Formula; Space group; System; Functional; Remark; Result
bare CoSi2(111), ending in a Si-Co-Si trilayer; -; "N atom (in C4H12NSi; bonded to 2 C and Si, and to Si of the surface) of reacted SiH3(NEt2) (split into C4H12NSi (on Co and Si) and H (on Co and Si)), coverage 0.91 per nm²"; r2SCAN+rVV10; other products may be lower; "d(N–C) 1.50 Å; d(N–Si) 1.88 Å; r(N_ads–Si_surf) 1.97 Å; vertical distance above the highest heavy atom of the adsorbate-free surface 2.1 Å"
the reaction CH3CHCH2* → CH3CCH2* + H* on Si-terminated tetragonal WSi2(112); -; -; RPBE//rev-vdW-DF2; -; "activation barrier relative to the adsorbed reactant 1.50 eV; ETS relative to the gas-phase reactant 0.93 eV"
O-covered Mo(110) (0.50 ML, threefold sites, 2×1); -; "surface O atom (bonded to 3 Mo, and to Ti of the adsorbate; 0.1 Å above the adsorbate-free surface's top heavy atom) beside reacted TiCl4 (split into Cl2Ti (on Mo and O) and 2 × Cl (on Mo)), coverage 0.89 per nm²"; PBEsol ΔSCF on r2SCAN+rVV10 geometries; "its lab check passed, but had no case like this; other products may be lower"; oxygen 1s electron binding energy below the Fermi level after calibration against a single experimental peak 531.28 eV
wurtzite zinc monoxide; -; Cu replacing Zn (Cu_{Zn}), charge 0, spin 1/2, about Cs symmetry, nucleus: O with 3 Zn at 1.96 to 1.98 Å and 1 Cu at 1.99 Å, 1.99 Å from the atom with the most spin, mean of 2 alike; DD-PBE0 on HSE06 geometries; its structure isn't quite that of the measured centre; "¹⁷O isotropic hyperfine coupling constant -7.70 MHz; anisotropic ¹⁷O hyperfine coupling constant b (A∥ = a + 2b) -5.80 MHz; site spin magnetisation (Voronoi-cell integration) 0.029 electrons"
bare Cu(111) slab; -; "reaction [C6H5N]H* + RuO4 → [C6H5N]ORuO2(OH)* at a full inhibitor layer of aniline (bound by aniline → C6H6N* + ½ H2; 5.4 per nm²), 1.48 nm² cell, gas at 10 Pa"; transition-state theory on r2SCAN+rVV10; "not checked against measurements; with estimated vibrations"; "log10 of the site-normalised net rate (s⁻¹) at 150 °C, parallel reactions not considered -1.2; log10 of the site-normalised net rate (s⁻¹) at 250 °C, parallel reactions not considered -1.0; log10 of the site-normalised net rate (s⁻¹) at 350 °C, parallel reactions not considered -1.0"
antipolar Pbca-ZrO2 with 6.25% of the host cations replaced by lanthanum and 1.56% of the oxygen sites left vacant to compensate; -; stress-free, one quasi-random Zr30La2O63 cell; DFT-PBEsol; not checked against measurements; calculated E_gap (counting any defect levels) 3.5 eV
the gas-phase dissociation Zn(nPr)⁺ → Zn⁺ + nPr; -; -; ωB97M-V//ωB97X-D3(BJ); not checked against measurements; dissociation energy at 0 K 3.04 eV
Si dangling bond back-bonded to three C atoms near the Al2O3/4H-SiC(0001) interface; -; 0.9 Å into the 4H-SiC from interface 1, the Si face, (0001), of 4H-SiC against Al2O3; TASK; "one site in one model; the same calculation in HSE06 failed its lab check"; "+1/0 CTL referenced to the 4H-SiC VBM 1.27 eV; 0/-1 CTL referenced to the 4H-SiC VBM 2.25 eV"
monoclinic HfO2; P21/c; Al on Hf's site, charge 0, spin 1/2, about C1 symmetry, nucleus: O with 3 Hf at 2.03 to 2.16 Å, 2.94 Å from the atom with the most spin; DD-PBE0 on HSE06 geometries; a lower, rearranged state exists; "¹⁷O isotropic hyperfine coupling constant -3.59 MHz; anisotropic ¹⁷O hyperfine coupling constant b (A∥ = a + 2b) -4.34 MHz; ¹⁷O NQCC -0.98 MHz; site spin magnetisation (Voronoi-cell integration) 0.024 electrons"
low-cristobalite SiO2(101) surface with 4.9 F per 100 Å²; -; "etch step (*O)SiF3 + H(g) → *OH + SiF3(g) (H• breaking the last Si-O back bond, from the O side; once the site has reacted with 2 HF), 1.63 nm² cell"; r2SCAN+rVV10; -; "position of the slab's highest filled level prior to reaction, with the vacuum level set to zero -9.16 eV; lowest unoccupied orbital energy of the initial slab on the absolute vacuum scale -2.26 eV; change in outward dipole moment per cell from the initial surface to the transition state -0.06 e Å"
β-Si3N4(0001) termination carrying 6.0 NH2 + 6.0 NH per nm²; -; "surface N atom (bonded to 2 Si, and to Ga of the adsorbate; 1.4 Å below the adsorbate-free surface's top heavy atom) beside the adsorbed product of the step N-GaMe2* + NH3 → N-GaMe(NH2)* + CH4 (earlier: GaMe3 binds at N-H and loses Me as CH4), coverage 0.67 per nm²"; r2SCAN on r2SCAN+rVV10 geometries; the product may have lower forms; "ground-state Bader charge of N -2.13 e; Bader charge of N with the core hole (hole charge included) -1.62 e"
cubic indium monophosphide; F-43m, #216; As replacing In (As_{In}), charge +2; DFT-r2SCAN; "such values missed their lab check, which had only other elements; one k-point can split like atoms by about 0.3 eV"; "initial-state P 2p core-level binding-energy shift relative to the perfect crystal, averaged over 4 atoms 2.4 Å from the defect center 1.36 eV; initial-state In 3d core-level binding-energy shift relative to the perfect crystal, averaged over 11 atoms 4.2 Å from the defect center 0.60 eV"
OAc⁻ formation via the gas-phase ion-pair process Ni(OAc) + e → OAc⁻ + Ni⁺ + e; -; -; B2GP-PLYP-D3(BJ)//ωB97X-D3(BJ); not checked against measurements; thermochemical threshold at 0 K 8.45 eV
gas-phase DI channel e⁻ + OsO3F2 → 2e⁻ + OsO2F2⁺ + O; -; -; ωB97M-V//ωB97X-D3(BJ); not checked against measurements; thermochemical threshold at 0 K 13.65 eV
clean RuAl(110) surface; -; "W atom (in Cl3W; bonded to 3 Cl, and to 2 Ru and 2 Al of the surface) of reacted WCl5 (split into Cl3W (on Al and Ru) and 2 × Cl (on Al and Ru)), coverage 1.00 per nm²"; PBEsol ΔSCF on r2SCAN+rVV10 geometries; "not checked against measurements; other products may be lower; less sure for a transition metal in a compound"; W 4f7/2 binding energy shift relative to W bonded to 6 F in gas-phase WF6, with the work function of the adsorbate-free surface added -7.86 eV
clean TiN(100) surface; -; "reaction [C4H9O3P]H* + HfCl4 → [C4H9O3P]HfCl3* + HCl at a full inhibitor layer of butylphosphonic acid (bound by BuPO3H2 → PC4H10O3* + ½ H2; 5.6 per nm²), less one molecule per cell,, 1.78 nm² cell, gas at 10 Pa"; transition-state theory on optB88-vdW//r2SCAN+rVV10; "not checked against measurements; an unconfirmed saddle; the separated products may be too high; with estimated vibrations"; "log10 of the site-normalised net rate (s⁻¹) at 150 °C, parallel reactions not considered -15.4; log10 of the site-normalised net rate (s⁻¹) at 250 °C, parallel reactions not considered -12.6; log10 of the site-normalised net rate (s⁻¹) at 350 °C, parallel reactions not considered -10.8"
the reaction Pt(cod)* → Pt(cyclo[CH2CH2CHCHCH2CHCHCH])* + H* on Si-terminated PtSi(011) (axes b < a < c); -; cod: 1,5-cyclooctadiene; r2SCAN+rVV10//rev-vdW-DF2; this method puts whole depositions too far uphill; energy change of the surface reaction, each species adsorbed on its own -0.80 eV
CH3NH2* → CH3NH* + H* on Al/Rh-terminated RhAl(110); -; -; rev-vdW-DF2; -; "length of the breaking N-H bond in the transition state 1.66 Å; ν_imag of the transition state (magnitude, slab frozen) 566 cm⁻¹; net QTAIM charge on the adsorbate in the transition state -0.52 e; ZPE correction to Ea,fwd -0.25 eV"
interstitial Si in the subsurface of Al-terminated Al3Ta(110); -; 1.4 Si atoms/nm², most stable site 2.15 to 5 Å deep; BEEF-vdW on rescaled rev-vdW-DF2 geometries; "the same calculation in rev-vdW-DF2 missed its lab check on pure metals; metastable, as a structure with a displaced host atom lies over 1 eV lower; reference state: metastable, as a structure with a displaced host atom lies lower"; energy relative to the adsorbed state Si* 2.57 eV
MgF2(110); -; reaction Mg* + 2 F* + Ga(NMe2)3(g) → Mg vacancy + MgF(NMe2)(g) + GaF(NMe2)2(g) at a top Mg atom (originally bonded to 5 F), 1.58 nm² cell; r2SCAN+rVV10; this method missed its lab check on which materials etch; energy of the overall reaction per atom removed 6.93 eV
wurtzite Al0.67Sc0.33N with Y on 8.33% of the cation sites; -; (0001) film at +1% biaxial strain, one quasi-random Al28Sc16Y4N48 cell; r2SCAN+rVV10; this method missed its lab check; thickness coupling coefficient kt² 27.4 %
amorphous InGaZnO4 of low density (4.75 g/cm³); -; Ga atom (bonded to 4 O at 1.80 to 1.88 Å) (the lower in coupling of 2 such), defect-free, quenched sample 4; DFT-r2SCAN; "such values missed their lab check; a learned potential made the glass"; "⁷¹Ga NMR quadrupolar coupling parameter C_Q -18.1 MHz; EFG asymmetry parameter η 0.63"
the gas-phase dissociation MgEtCl⁺ → MgCl + C2H5⁺; -; -; ωB97M-V//ωB97X-D3(BJ); not checked against measurements; dissociation energy at 0 K 1.94 eV
t-Hf0.5Zr0.5O2:Ho (P42/nmc) with 6.25% Ho on the cation sublattice and 1.56% charge-compensating V_O on the O sublattice; -; stress-free, one quasi-random Hf15Zr15Ho2O63 cell; DFT-r2SCAN; not checked against measurements; one third of the trace of the optical dielectric tensor 4.86